Q: What does r²SCAN+rVV10 give for hexagonal Zr<sub>5</sub>Si<sub>3</sub>(0001) on top of hexagonal Nb<sub>2</sub>GaC(0001)?
A: The work of separation is 4.26 J/m², the shortest distance across is 2.68 Å and the contact potential is -0.68 eV.

Task: estimate the r²SCAN+rVV10 with HSE06 band edges result for Ni(001) on top of Nb<sub>2</sub>O<sub>5</sub>(110).
Answer: electron barrier 0.71 eV

Task: estimate the r²SCAN+rVV10 result for β-Mn-type Mo<sub>3</sub>Al<sub>2</sub>C(100) on top of 4H SiC(10-10) (remark: this method failed a lab check: work of separation).
Answer: work of separation 3.55 J/m²

Q: What does r²SCAN+rVV10 with HSE06 band edges give for columbite CaNb<sub>2</sub>O<sub>6</sub>(100) grown on rhombohedral Ba<sub>3</sub>As<sub>2</sub>O<sub>8</sub>(0001)?
A: The valence offset (film less substrate) is 0.69 eV and the conduction offset (film less substrate) is -0.30 eV.

Task: estimate the r2SCAN result for IrRu on amorphous ZrO<sub>2</sub> (remark: a learned potential made the glass).
Answer: work function of the parted electrode 4.696 eV and unrelaxed work of separation 2.225 J/m²

Task: estimate the r2SCAN result for Ir<sub>3</sub>Hf on amorphous HfSiO<sub>4</sub> (remark: a learned potential made the glass).
Answer: work function of the parted electrode 3.856 eV and unrelaxed work of separation 2.111 J/m²

Q: What does r²SCAN+rVV10 with HSE06 band edges give for Pm-3m NiAl(110) on C2/c NdNbO4(010) (remark: this method failed a lab check: a barrier's change between two metals on one substrate; 4f levels left out)?
A: The electron barrier is 0.52 eV and the hole barrier is 4.67 eV.

Task: estimate the r2SCAN result for As in place of Si at the interface of TiSi(001) on Si(111) (1.95×10¹⁴ per cm²) (remark: an idealized interface; this method failed its lab check).
Answer: electron barrier 0.14 eV and hole barrier 0.63 eV